Calculated properties

Task: estimate the HSE06 result for aluminum-site silver in wurtzite aluminium nitride in P6₃mc.
Answer: maximum stable charge state, q_max 1 e and lowest stable charge state -2 e

Task: estimate the transition-state theory on optB88-vdW//r²SCAN+rVV10 result for the reaction Mo(NMe2)4 → Mo(NMe2)3* + NMe2* (Mo(NMe2)4 = tetrakis(dimethylamido)molybdenum) at a full inhibitor layer of aniline (bound by aniline → C6H6N* + ½ H2; 2.6 per nm²), less one molecule per cell, on bare Mo(110) (1.54 nm² cell, gas at 10 Pa) (remark: not checked against measurements; an unconfirmed saddle; its electronic state is in doubt; the product can fall back, so it assumes a further step that takes 1 s; with estimated vibrations).
Answer: log10 of the site-normalized net reaction rate in s⁻¹ at 150 °C, with competing channels neglected -10.3, log10 of the site-normalized net reaction rate in s⁻¹ at 250 °C, with competing channels neglected -11.6 and log10 of the site-normalized net reaction rate in s⁻¹ at 350 °C, with competing channels neglected -12.5

Task: estimate the r²SCAN ΔSCF on r²SCAN+rVV10 geometries result for a C atom (bonded to H, 2 C and Co; one of 5 alike) of intact adsorbed CoCp(CO)2 on Cu(111) (clean surface) (θ = 1.14 nm⁻²) (remark: not checked against measurements).
Answer: core-level C 1s binding-energy shift (relative to C bonded to H, 2 C and Co in gaseous CoCp(CO)2, after adding the adsorbate-free surface's work function) -1.54 eV, initial-state part of the C 1s shift (relative to C bonded to H, 2 C and Co in gaseous CoCp(CO)2, after adding the adsorbate-free surface's work function) 1.01 eV and final-state (screening) part of the C 1s shift (relative to C bonded to H, 2 C and Co in gaseous CoCp(CO)2, after adding the adsorbate-free surface's work function) -2.55 eV

Task: estimate the r²SCAN+rVV10 result for one Mn atom on free-standing graphene with a six-atom hole (one ring) whose 6 rim atoms each carry one F (where it lands, in a periodic sheet of 72 atoms).
Answer: work function on the adatom side of the sheet 4.12 eV

Task: estimate the r²SCAN+rVV10 result for tetrakis(dimethylamido)hafnium adsorbed on a full inhibitor layer of butanethiol (bound by BuSH + OH* → C4H9S* + H2O; 5.7 per nm²), less one molecule per cell, on (0001) surface of wurtzite CoO bearing 5.7 bridging OH groups per square nanometre, representing cobalt native oxide (supercell area of 1.40 nm²) (remark: not checked against measurements).
Answer: energy change on adsorption of the intact molecule (negative if bound) -0.57 eV

Task: estimate the r2SCAN result for non-crystalline In-Ga oxide with In and Ga in a 2:1 molar ratio (remark: a learned potential made the glass).
Answer: ion-clamped dielectric constant 4.22 and density 6.44 g/cm³

Q: What does ωB97M-V//ωB97X-D3(BJ) give for gaseous PtI (name: platinum monoiodide)?
A: The I 5p character of the vertically ionized orbital is 79 %, the Pt 5d character of the vertically ionized orbital is 20 % and the RMS radius of the orbital vacated by vertical ionization is 1.8 Å.

Task: estimate the r2SCAN result for La-substituted wurtzite Al₀.₇₅Sc₀.₂₅N (16.7% cation-site substitution) (uniform switching path through layered-hexagonal, (0001) film, ε_biax = +1%, one quasirandom Al₂₈Sc₁₂La₈N₄₈ cell) (remark: the same calculation in r2SCAN+rVV10 missed its lab check; real films switch at far lower fields).
Answer: theoretical intrinsic coercivity from the steepest slope of the polarization-reversal path, forward 24.3 MV/cm and backward-switching intrinsic E_c, from the steepest gradient of the energy–polarization path 26.2 MV/cm

Q: What does B3LYP-D4/C-PCM give for TS1 for Si–O bond cleavage in Si(OH)₂F-OSi(OH)₃ (SiO₂ cluster model) by aqueous OH⁻ (no further explicit waters, etchant at 1 mol/L, associative path; at this point: Si-O forms and H transfer)?
A: The Si–O(leaving group) distance is 1.640 Å, the imaginary frequency magnitude is 160 cm⁻¹, the Si-O distance (forming bond) is 2.080 Å and the angle between the forming bond and the leaving-group bond is 86 °.

Q: What does ωB97X-D3(BJ) give for gaseous Y(NH2)3⁺ (doublet, cation of: triamidoyttrium)?
A: The Hirshfeld charge on Y is 1.15 e, the minimum Hirshfeld charge of any NH2 ligand is -0.19 e, the most positive Hirshfeld fragment charge of an amido ligand is 0.03 e, the Hirshfeld spin population ρ_spin(Y) is -0.02, the lowest Hirshfeld spin population of any NH2 ligand is 0.00 and the max. Hirshfeld spin on one NH2 ligand is 0.53.

Q: What does HISS + transition-state theory with a kT/h prefactor give for an O vacancy near the interface of amorphous Al2O3 on amorphous In3GaZn2O8 (2.6 Å into the amorphous In3GaZn2O8 from interface 1, total charge +1, reaction: H in the O vacancy → the vacancy + H on a nearby anion) (remark: one path at one site in one model; an end point may not be fully relaxed; more than one step, with one saddle converged; not checked against measurements)?
A: The log₁₀ of the forward reaction rate (s⁻¹) including zero-point energy at 125 °C is -6.7 and the log₁₀ of the forward reaction rate (s⁻¹) including zero-point energy at 400 °C is 1.5.

Task: estimate the HSE06 result for nitrogen vacancy near the Si₃N₄/Si(001) interface (3.7 Å into the amorphous Si3N4 from interface 1, total charge +1, reaction: the N vacancy + H2 → 2 H on its cations) (remark: one path at one site in one model; a route with other bond changes is lower; not checked against measurements).
Answer: forward energy barrier 1.70 eV and reverse barrier 2.63 eV